Relaxed structures from a DFT study of SiH2Cl adsorbed on Si-terminated tetragonal WSi2(112) precovered with 6.4 Br per nm²

They can include metastable forms and reference structures, such as a clean host or a free molecule. Learned potentials proposed many of the starting structures, and made any amorphous part.

A slab (Br8ClH2Si61W24), relaxed in rev-vdW-DF2 with the first 48 atoms held:
96
Lattice="12.8777 0 0 -3.2607 9.6582 0 0 0 25" pbc="T T F"
Si 3.079 3.092 6
Si 9.518 3.092 6
Si -0.154 6.311 6
Si 6.285 6.311 6
Si 3.051 9.531 6
Si 9.49 9.531 6
Si 5.51 2.3 6.67
Si 11.949 2.3 6.67
Si 2.276 5.519 6.67
Si 8.715 5.519 6.67
Si -0.957 8.739 6.67
Si 5.482 8.739 6.67
W 1.479 1.485 7.322
W 7.918 1.485 7.322
W 4.685 4.705 7.322
W 11.124 4.705 7.322
W 1.451 7.924 7.322
W 7.89 7.924 7.322
Si 3.887 0.671 7.973
Si 10.326 0.671 7.973
Si 0.654 3.89 7.973
Si 7.093 3.89 7.973
Si 3.86 7.109 7.973
Si 10.299 7.109 7.973
Si 3.085 3.098 8.643
Si 9.524 3.098 8.643
Si -0.148 6.317 8.643
Si 6.29 6.317 8.643
Si 3.057 9.537 8.643
Si 9.496 9.537 8.643
W 5.493 2.283 9.294
W 11.932 2.283 9.294
W 2.26 5.503 9.294
W 8.699 5.503 9.294
W -0.973 8.722 9.294
W 5.465 8.722 9.294
Si 1.462 1.468 9.946
Si 7.901 1.468 9.946
Si 4.668 4.688 9.946
Si 11.107 4.688 9.946
Si 1.435 7.907 9.946
Si 7.874 7.907 9.946
Si 3.893 0.676 10.616
Si 10.332 0.676 10.616
Si 0.66 3.896 10.616
Si 7.099 3.896 10.616
Si 3.866 7.115 10.616
Si 10.304 7.115 10.616
W 3.087 3.097 11.262
W 9.514 3.085 11.295
W -0.151 6.313 11.252
W 6.27 6.316 11.251
W 3.057 9.514 11.289
W 9.486 9.523 11.273
Si 5.519 2.288 11.896
Si 11.945 2.285 11.891
Si 2.274 5.514 11.872
Si -0.948 8.722 11.877
Si 5.407 8.789 11.897
Si 8.672 5.485 12.091
Si 4.675 4.718 12.602
Si 8.051 7.846 12.585
Si 1.468 1.469 12.74
Si 11.134 4.727 12.696
Si 1.438 7.886 12.745
Si 7.947 1.479 12.849
W 3.875 0.685 13.116
W 0.678 3.891 13.114
W 10.39 0.691 13.206
W 7.028 3.908 13.231
W 3.872 7.045 13.248
W 10.413 7.166 13.2
Si 9.731 3.016 13.84
Si -0.118 6.233 13.838
Si 6.19 0.128 13.859
Si 3.04 3.035 13.858
Si 9.553 9.513 13.864
Si 6.217 7.995 13.992
Si -0.599 2.162 14.512
Si 2.308 5.392 14.483
Si 5.871 5.768 14.528
Si -0.706 8.682 14.494
Si 5.366 2.442 14.564
Si 8.406 4.327 15.226
Br 9.554 6.362 15.629
Br 3.371 8.335 15.622
Br 6.634 9.542 15.805
Br 2.07 5.372 16.737
Br -0.571 8.414 16.742
Br 5.176 2.072 16.795
Br 5.722 5.799 16.815
Si -0.606 2.482 16.862
H -0.819 3.934 17.127
Br 8.595 3.436 17.276
Cl 1.319 1.959 17.438
H 11.342 1.657 17.68

A slab (Br8ClH2Si61W24), relaxed in rev-vdW-DF2 with the first 48 atoms held:
96
Lattice="12.8777 0 0 -3.2607 9.6582 0 0 0 25" pbc="T T F"
Si 3.079 3.092 6
Si 9.518 3.092 6
Si -0.154 6.311 6
Si 6.285 6.311 6
Si 3.051 9.531 6
Si 9.49 9.531 6
Si 5.51 2.3 6.67
Si 11.949 2.3 6.67
Si 2.276 5.519 6.67
Si 8.715 5.519 6.67
Si -0.957 8.739 6.67
Si 5.482 8.739 6.67
W 1.479 1.485 7.322
W 7.918 1.485 7.322
W 4.685 4.705 7.322
W 11.124 4.705 7.322
W 1.451 7.924 7.322
W 7.89 7.924 7.322
Si 3.887 0.671 7.973
Si 10.326 0.671 7.973
Si 0.654 3.89 7.973
Si 7.093 3.89 7.973
Si 3.86 7.109 7.973
Si 10.299 7.109 7.973
Si 3.085 3.098 8.643
Si 9.524 3.098 8.643
Si -0.148 6.317 8.643
Si 6.29 6.317 8.643
Si 3.057 9.537 8.643
Si 9.496 9.537 8.643
W 5.493 2.283 9.294
W 11.932 2.283 9.294
W 2.26 5.503 9.294
W 8.699 5.503 9.294
W -0.973 8.722 9.294
W 5.465 8.722 9.294
Si 1.462 1.468 9.946
Si 7.901 1.468 9.946
Si 4.668 4.688 9.946
Si 11.107 4.688 9.946
Si 1.435 7.907 9.946
Si 7.874 7.907 9.946
Si 3.893 0.676 10.616
Si 10.332 0.676 10.616
Si 0.66 3.896 10.616
Si 7.099 3.896 10.616
Si 3.866 7.115 10.616
Si 10.304 7.115 10.616
W 3.078 3.078 11.3
W 9.538 3.093 11.291
W -0.172 6.326 11.254
W 6.301 6.311 11.268
W 3.04 9.534 11.27
W 9.506 9.524 11.314
Si 5.49 2.283 11.882
Si 2.247 5.532 11.916
Si 8.714 5.517 11.881
Si 5.5 8.726 11.864
Si -1.021 8.752 11.906
Si 11.937 2.295 12.002
Si 1.557 1.462 12.63
Si 1.573 7.86 12.601
Si 4.659 4.693 12.734
Si 11.162 4.734 12.663
Si 7.866 7.894 12.725
Si 7.868 1.441 12.791
W 7.063 3.893 13.114
W 3.916 7.122 13.136
W 10.286 0.63 13.151
W 3.953 0.724 13.247
W 0.711 3.945 13.159
W 10.303 7.061 13.277
Si 9.368 3.287 13.787
Si 12.585 0.083 13.9
Si 3.103 3.082 13.904
Si 6.244 6.236 13.879
Si 3.085 9.447 13.868
Si -0.252 7.981 14.032
Si 5.834 2.189 14.504
Si 2.58 5.394 14.526
Si 8.543 5.571 14.52
Si -0.459 5.703 14.548
Si 5.564 8.667 14.476
Si 0.355 2.209 14.786
Br 10.219 2.037 15.544
Br 9.785 8.258 15.694
Br 0.216 9.491 15.81
Br 5.556 8.717 16.743
Br 6.042 1.991 16.751
Br 8.444 5.275 16.771
Br -0.708 5.602 16.819
Si 2.779 5.579 16.876
Br 0.8 1.984 16.986
Cl 4.829 5.307 17.146
H 2.432 6.967 17.299
H 2.12 4.557 17.728

A slab (Br8Si60W24), relaxed in rev-vdW-DF2 with the first 48 atoms held:
92
Lattice="12.8777 0 0 -3.2607 9.6582 0 0 0 25" pbc="T T F"
Si 3.079 3.092 6
Si 9.518 3.092 6
Si -0.154 6.311 6
Si 6.285 6.311 6
Si 3.051 9.531 6
Si 9.49 9.531 6
Si 5.51 2.3 6.67
Si 11.949 2.3 6.67
Si 2.276 5.519 6.67
Si 8.715 5.519 6.67
Si -0.957 8.739 6.67
Si 5.482 8.739 6.67
W 1.479 1.485 7.322
W 7.918 1.485 7.322
W 4.685 4.705 7.322
W 11.124 4.705 7.322
W 1.451 7.924 7.322
W 7.89 7.924 7.322
Si 3.887 0.671 7.973
Si 10.326 0.671 7.973
Si 0.654 3.89 7.973
Si 7.093 3.89 7.973
Si 3.86 7.109 7.973
Si 10.299 7.109 7.973
Si 3.085 3.098 8.643
Si 9.524 3.098 8.643
Si -0.148 6.317 8.643
Si 6.29 6.317 8.643
Si 3.057 9.537 8.643
Si 9.496 9.537 8.643
W 5.493 2.283 9.294
W 11.932 2.283 9.294
W 2.26 5.503 9.294
W 8.699 5.503 9.294
W -0.973 8.722 9.294
W 5.465 8.722 9.294
Si 1.462 1.468 9.946
Si 7.901 1.468 9.946
Si 4.668 4.688 9.946
Si 11.107 4.688 9.946
Si 1.435 7.907 9.946
Si 7.874 7.907 9.946
Si 3.893 0.676 10.616
Si 10.332 0.676 10.616
Si 0.66 3.896 10.616
Si 7.099 3.896 10.616
Si 3.866 7.115 10.616
Si 10.304 7.115 10.616
W 3.072 3.098 11.267
W 9.515 3.085 11.29
W -0.148 6.304 11.265
W 6.267 6.315 11.256
W 3.059 9.513 11.286
W 9.485 9.522 11.269
Si 5.529 2.284 11.891
Si 11.931 2.295 11.877
Si 2.272 5.519 11.871
Si -0.947 8.723 11.875
Si 5.412 8.784 11.895
Si 8.675 5.483 12.086
Si 4.676 4.715 12.609
Si 8.035 7.841 12.583
Si 1.485 1.453 12.707
Si 11.133 4.734 12.705
Si 1.445 7.887 12.751
Si 7.939 1.468 12.863
W 3.884 0.689 13.114
W 10.395 0.694 13.198
W 0.681 3.91 13.155
W 7.032 3.909 13.231
W 10.406 7.167 13.195
W 3.876 7.047 13.259
Si 9.715 3.024 13.829
Si 6.197 0.094 13.869
Si 3.065 3.027 13.851
Si -0.102 6.267 13.854
Si 9.552 9.473 13.857
Si 6.213 8.039 14.026
Si -0.53 2.116 14.361
Si 2.386 5.34 14.494
Si 5.899 5.791 14.516
Si -0.699 8.687 14.489
Si 5.406 2.419 14.56
Si 8.407 4.326 15.234
Br 9.555 6.363 15.625
Br 3.362 8.309 15.66
Br 6.705 9.591 15.852
Br 2.052 5.216 16.737
Br 5.181 2.081 16.791
Br 5.736 5.801 16.807
Br -0.755 8.666 16.757
Br 8.632 3.43 17.273
